Calculated properties

Within r²SCAN, Ca2Pd2Sn (space group Fdd2, No. 43) is found to have a K_0 of 60 GPa.